First-principles data

When the (110) surface plane of CaCoGe3 [Pm-3n] (spin-restricted) is calculated with r²SCAN, the specific surface energy is 1.00 J/m².

When the (10-12) surface of Y5Ge3C [P63/mcm] is calculated with GGA-PBEsol, the specific surface energy is 1.12 J/m².

When the (0001) surface plane of Ti5Ta2Si2N10 [R-3m] is calculated with r²SCAN, the specific surface energy is 0.06 J/m².

We ran r²SCAN on the (001) surface plane of LuW2Mo [P4/nmm] and found that its specific surface energy is 0.78 J/m².

When the (101) surface plane of Li13Zn11N12 [P1] is calculated with r²SCAN, the specific surface energy is 1.13 J/m².

When the (0001) surface plane of LiLuTe2 [P-3m1] (alternate slab termination) is calculated with r²SCAN (remark: may be polar), the specific surface energy is 0.84 J/m².

When the (11-3) surface plane of ordered Ge0.4375Si0.5625 [P1] is calculated with r²SCAN (remark: may be polar), the specific surface energy is 1.46 J/m².

When the (110) surface plane of NiIn3 [Cm] (spin-restricted) is calculated with RPBE, the specific surface energy is 0.55 J/m².

We ran r²SCAN on the (01-12) surface plane of ZrFe3 [R-3m] and found that its specific surface energy is 2.37 J/m².

When the (0001) surface plane of Mg8Hg4Ti8O11 [R-3m] is calculated with r²SCAN, the specific surface energy is 0.26 J/m².

When the (131) surface plane of TaW2B3 [Cmcm] is calculated with r²SCAN, the specific surface energy is 2.61 J/m².

We ran r²SCAN+rVV10 on the (110) surface plane of roquesite (copper indium disulfide) and found that its specific surface energy is 0.66 J/m².

When the (103) surface plane of PbMg2O4 [P4_122] is calculated with r²SCAN (remark: may be polar), the specific surface energy is 1.45 J/m².

We ran r²SCAN+rVV10 on the (11-1) surface plane of Ag2Ga2Te3Se [C2] and found that its specific surface energy is 0.41 J/m².

We ran r²SCAN on the (10-2) surface plane of PdSn7Si16O48 [P2] and found that its specific surface energy is 1.31 J/m².

We ran r²SCAN on the (10-12) surface plane of Ba10V6O25 [P-6] (remark: perhaps lowered by a distortion) and found that its specific surface energy is 0.61 J/m².